DFT results

- IrCoPtAl (P4mm), (110) surface, 7.8 Å film: DFT-PBEsol WF 4.98 eV
- MgRu2Al3, (110)-oriented slab, about 9 Å thick (on the ordered crystal's own axes), with In for the outermost Al: DFT-PBEsol WF 4.31 eV
- Ag6ZnGa5 (C2/m), (010) surface, 4.4 Å film: DFT-r2SCAN WF 4.54 eV
- NiAlNO (P4/nmm), (101) surface, 12.5 Å film: DFT-r2SCAN WF 4.12 eV
- Ti6C2N (P42/mnm), (001) surface, 9.2 Å film: DFT-r2SCAN WF 3.14 eV
- Ca4Sb2N (I4/mmm), (100) surface, 11.8 Å film: DFT-r2SCAN WF 3.76 eV
- Ta5S8 (C2/m), 2D form, 1 layer: DFT (LDA) WF 6.00 eV
- La2Rh2In3 (C2/m), (100) surface, 9.4 Å film: DFT-PBEsol WF 3.30 eV